We ran PBEsol on Ti3ZrSi4 (Pmmm) (+0.8% biaxial strain in the (010) plane) and found that its maximum distance from Si to its first-shell neighbors is 2.903 angstrom and its lattice strain Δd/d0 of the (010) planes is -1.085 %.
We ran PBE on monoclinic Ge3 N8 Si3 (C2) (+2% biaxial strain in the (010) plane) and found that its maximum distance from Si to its first-shell neighbors is 1.787 angstrom and its lattice strain Δd/d0 of the (010) planes is -2.030 %.